{"compound": "AlN2Ti", "space_group": "I41/amd", "system": "S interstitial defect (S_i), lowest-energy site, S referenced to gas-phase S2", "method": "RPBE on rescaled r2SCAN geometries", "remark": "not checked against measurements; the small cell strains the interstitial, raising its energy", "solution energy E_sol excluding zero-point energy [eV]": 5.32, "solution energy including r2SCAN zero-point energy [eV]": 5.38}
{"compound": "elemental tantalum (Ta)", "space_group": "P42/mnm", "system": "He–vacancy complex, the lowest of the inequivalent Ta sites, He next to 2 Ta, including the vacancy's formation, He taken from He gas", "method": "r²SCAN", "remark": "not checked against measurements", "solution energy E_sol excluding zero-point energy [eV]": 4.88, "zero-point-corrected energy of solution ΔE_sol [eV]": 4.94}
{"compound": "MoP", "space_group": "P-6m2", "system": "C trapped at a vacancy of P, C next to 6 Mo, including the vacancy's formation, C taken from CH4 with release of H2, removed P referred to the pure element", "method": "PBEsol on rescaled r2SCAN geometries", "remark": "not checked against measurements", "solution energy E_sol excluding zero-point energy [eV]": 3.65, "solution energy including r2SCAN zero-point energy [eV]": 3.07}
{"compound": "amorphous MgSiO3", "system": "one He atom, at one cell's lowest site, centred 2.52 Å from the nearest atom of the undisturbed glass, closest contact He to Mg 2.49 Å", "method": "r2SCAN+rVV10", "remark": "not checked against measurements; a learned potential made the glass; bonds of the glass change", "binding energy of the dissolved species in the host (free gas as zero, negative if bound) [eV]": -0.03, "zero-point correction to the dissolution energy [eV]": 0.03}
{"compound": "an extra Co atom in organosilicate glass (SiCOH) with one methyl group to three Si", "system": "charge +2, Fermi level at mid-gap, mean over cells' lowest sites", "method": "r²SCAN", "remark": "not checked against measurements; the glass is a bond-switching model", "solution energy with bulk cobalt as the reference state [eV]": 4.44, "solution energy relative to a free Co atom [eV]": -0.18}
{"compound": "AlSc", "space_group": "Pm-3m", "system": "Re incorporated on the Sc sublattice (Re_Sc)", "method": "PBEsol on r2SCAN geometries", "remark": "not checked against measurements", "Re impurity formation energy, referenced to bulk Re and bulk Sc [eV]": 1.89}
{"compound": "ruthenium monosilicide (RuSi)", "space_group": "Pm-3m", "system": "K incorporated on the Si sublattice (K_Si)", "method": "optB86b-vdW on r2SCAN geometries", "remark": "not checked against measurements; may not be converged with the cell's size", "K impurity formation energy, referenced to bulk K and bulk Si [eV]": 4.39}
{"compound": "amorphous Y2Si2O7 with one added Rh atom", "system": "defect charge +3, EF at mid-gap, mean over cells (lowest-energy site in each)", "method": "HSE06 on r2SCAN geometries", "remark": "not checked against measurements; a learned potential made the glass", "solution energy relative to a free Rh atom [eV]": -1.00}
{"compound": "tantalum heminitride (Ta2N)", "space_group": "P-31m", "system": "Mg incorporated on the Ta sublattice (Mg_Ta)", "method": "RPBE on r2SCAN geometries", "remark": "not checked against measurements", "Mg impurity formation energy, referenced to bulk Mg and bulk Ta [eV]": 1.01}
{"compound": "tungsten monocarbide (WC)", "space_group": "P-6m2", "system": "Y incorporated on the W sublattice (Y_W)", "method": "optB86b-vdW on r2SCAN geometries", "remark": "not checked against measurements; may not be converged with the cell's size", "Y impurity formation energy, referenced to bulk Y and bulk W [eV]": 3.74}
{"compound": "AlNTi2", "space_group": "P63/mmc", "system": "V_Ti–F complex, F coordinated by 1 Al and 2 Ti, vacancy formation energy included, F referenced to F2 gas and removed Ti to elemental Ti", "method": "PBEsol on rescaled r2SCAN geometries", "remark": "not checked against measurements", "solution energy E_sol excluding zero-point energy [eV]": 0.47, "solution energy including r2SCAN zero-point energy [eV]": 0.50}
{"compound": "an extra Ni atom in hydrogenated amorphous silicon carbonitride (SiCN:H) with 21% H", "system": "charge +2, Fermi level at mid-gap, mean over cells' lowest sites", "method": "r2SCAN+rVV10 on r2SCAN geometries", "remark": "not checked against measurements; the glass is a bond-switching model; the guest binds to a flaw of the glass in some cells; the glass settled further in some cells", "solution energy with bulk nickel as the reference state [eV]": 2.01, "solution energy relative to a free Ni atom [eV]": -2.84}
{"compound": "AlOs", "space_group": "Pm-3m", "system": "Zr incorporated on the Os sublattice (Zr_Os), chemical potentials bounded by the elemental phases or spontaneous vacancy formation, competing compounds not considered", "method": "RPBE on r2SCAN geometries", "remark": "not checked against measurements", "dissolution energy of Zr from bulk Zr (Os-rich) [eV]": 0.16, "dissolution energy of Zr from bulk Zr (Al-rich) [eV]": -0.56}
{"compound": "ditantalum carbide (Ta2C)", "space_group": "P-3m1", "system": "Be incorporated on the C sublattice (Be_C)", "method": "PBEsol on r2SCAN geometries", "remark": "not checked against measurements", "Be impurity formation energy, referenced to bulk Be and diamond [eV]": 3.54}
{"compound": "molybdenum monocarbide (MoC)", "space_group": "P-6m2", "system": "Zr incorporated on the Mo sublattice (Zr_Mo), chemical potentials bounded by the elemental phases or spontaneous vacancy formation, competing compounds not considered", "method": "r²SCAN", "remark": "not checked against measurements", "dissolution energy of Zr from bulk Zr (Mo-rich) [eV]": 0.76, "dissolution energy of Zr from bulk Zr (C-rich) [eV]": 0.33}
{"compound": "hafnium(III) nitride (HfN)", "space_group": "Fm-3m", "system": "Fe incorporated on the Hf sublattice (Fe_Hf), chemical potentials bounded by the elemental phases or spontaneous vacancy formation, competing compounds not considered", "method": "RPBE on r2SCAN geometries", "remark": "not checked against measurements", "dissolution energy of Fe from bulk Fe (Hf-rich) [eV]": 2.43, "dissolution energy of Fe from bulk Fe (N-rich) [eV]": 1.66}
{"compound": "HfAl2O5 (amorphous)", "system": "one H2 molecule, lowest-energy site in one cell, centered 1.88 Å from the nearest atom of the pristine glass, shortest contact H–O 2.10 Å", "method": "PBE0-D3(BJ) on r2SCAN+rVV10 geometries", "remark": "not checked against measurements; a learned potential made the glass; for the intact gas, which may also react with the glass", "binding energy of the dissolved species in the host (free gas as zero, negative if bound) [eV]": 0.49}
{"compound": "wolfram (W)", "space_group": "Pm-3n", "system": "substitutional Sn impurity (Sn_W), most stable of the symmetry-inequivalent sites", "method": "RPBE on r2SCAN geometries", "remark": "not checked against measurements", "E_sol(Sn) vs. bulk Sn [eV]": 1.72}
{"compound": "amorphous Hf2Si2O5N2", "system": "one He atom, at one cell's lowest site, centred 2.97 Å from the nearest atom of the undisturbed glass, closest contact He to O 2.98 Å", "method": "PBE0-D3(BJ) on r2SCAN+rVV10 geometries", "remark": "not checked against measurements; a learned potential made the glass", "binding energy of the dissolved species in the host (free gas as zero, negative if bound) [eV]": -0.06}
{"compound": "tungsten hemicarbide (W2C)", "space_group": "P-31m", "system": "vanadium interstitial defect", "method": "RPBE on r2SCAN geometries", "remark": "not checked against measurements", "E_sol(V) vs. bulk V [eV]": 3.97}
{"compound": "titanium disilicide (TiSi2)", "space_group": "Cmcm", "system": "Mn incorporated on the Si sublattice (Mn_Si), most stable of the symmetry-inequivalent sites", "method": "optB86b-vdW on r2SCAN geometries", "remark": "not checked against measurements", "Mn impurity formation energy, referenced to bulk Mn and bulk Si [eV]": 0.68}
{"compound": "WN", "space_group": "Pm-3m", "system": "C trapped at a vacancy of W, C next to 5 W, including the vacancy's formation, C taken from diamond, removed W referred to the pure element", "method": "r2SCAN+rVV10 on rescaled r2SCAN geometries", "remark": "not checked against measurements", "solution energy E_sol excluding zero-point energy [eV]": 3.36}
{"compound": "niobium(III) nitride (NbN)", "space_group": "P-6m2", "system": "Ag incorporated on the Nb sublattice (Ag_Nb)", "method": "optB86b-vdW on r2SCAN geometries", "remark": "not checked against measurements", "Ag impurity formation energy, referenced to bulk Ag and bulk Nb [eV]": 4.94}
{"compound": "N3Ta4", "space_group": "I4/mmm", "system": "Ni incorporated on the Ta sublattice (Ni_Ta), rocksalt superstructure with ordered vacancies, minimum over the inequivalent sites", "method": "r²SCAN", "remark": "not checked against measurements; the ideal crystal is unstable in this method", "Ni impurity formation energy, referenced to bulk Ni and bulk Ta [eV]": 1.38}
{"compound": "dinickel silicide (Ni2Si)", "space_group": "Pnma", "system": "Cd interstitial defect (Cd_i)", "method": "RPBE on r2SCAN geometries", "remark": "not checked against measurements; the whole cell distorts, so it may depend on the cell's size; it pushes an atom of Ni off its site", "E_sol(Cd) vs. bulk Cd [eV]": 4.81}
{"compound": "NbC", "space_group": "Fm-3m", "system": "Na on Nb's site", "method": "r²SCAN", "remark": "not checked against measurements", "Na impurity formation energy, referenced to bulk Na and bulk Nb [eV]": 3.49}
{"compound": "interstitial Co in H-free amorphous SiOC at 9% C", "system": "q = 0, ensemble mean over amorphous models, lowest-energy site in each", "method": "r²SCAN", "remark": "not checked against measurements; the glass is a bond-switching model", "solution energy with bulk cobalt as the reference state [eV]": 2.26, "solution energy relative to a free Co atom [eV]": -2.36}
{"compound": "CaMgSi2O6 (amorphous)", "system": "one Ar atom, lowest-energy site in one cell, centered 2.65 Å from the nearest atom of the pristine glass, shortest contact Ar–Ca 2.78 Å", "method": "r2SCAN+rVV10", "remark": "not checked against measurements; a learned potential made the glass", "binding energy of the dissolved species in the host (free gas as zero, negative if bound) [eV]": 0.65, "zero-point correction to the dissolution energy [eV]": 0.03}
{"compound": "RhSi", "space_group": "Pnma", "system": "interstitial Fe", "method": "RPBE on r2SCAN geometries", "remark": "not checked against measurements", "E_sol(Fe) vs. bulk Fe [eV]": 2.00}
{"compound": "titanium(III) nitride (TiN)", "space_group": "Fm-3m", "system": "In incorporated on the Ti sublattice (In_Ti), chemical potentials bounded by the elemental phases or spontaneous vacancy formation, competing compounds not considered", "method": "r²SCAN", "remark": "not checked against measurements", "dissolution energy of In from bulk In (Ti-rich) [eV]": 5.10, "dissolution energy of In from bulk In (N-rich) [eV]": 2.88}
{"compound": "amorphous GeSe with one added Mo atom", "system": "q = 0, ensemble mean over amorphous models, lowest-energy site in each", "method": "r²SCAN", "remark": "not checked against measurements; a learned potential made the glass", "solution energy with bulk molybdenum as the reference state [eV]": 0.38, "solution energy relative to a free Mo atom [eV]": -5.24}
{"compound": "interstitial Rh atom in amorphous hydrogenated silicon carbonitride, a-SiCN:H, containing 21 at.% H", "system": "defect charge +3, EF at mid-gap, mean over cells (lowest-energy site in each)", "method": "DD-PBE0 on r2SCAN geometries", "remark": "not checked against measurements; the glass is a bond-switching model; the guest binds to a flaw of the glass in some cells", "solution energy relative to a free Rh atom [eV]": -1.79}